Computed values

Crystal, Space group, Case, Functional, Remark, "Effective phonon energy (charge +2, along the +2/+1 configuration coordinate) [meV]", "Relaxation energy (charge +1, from the geometry of charge +2) [eV]", "Huang Rhys factor (charge +1, from the geometry of charge +2)", "Effective phonon energy (charge +1, along the +2/+1 configuration coordinate) [meV]", Emission width at 0 K (electron capture at charge +2) [eV]
monoclinic HfO2, P21/c, "Mg replacing Hf, total spin moment of 2 μB in the +2 charge state and 1 μB in the +1 charge state", HSE06, the same atoms are lower as another defect; such values missed their lab check, 24, 1.24, 37, 29, 0.54